ωB97X-D3(BJ) predicts that the transition state of the gas-phase ligand exchange RhCl3 + SiH2Cl2 → RhHCl2 + SiHCl3 (singlet path) has a Si···Cl separation in the nascent bond of 2.98 Å and a BO_Mayer(Si–Cl) of the forming bond of 0.11.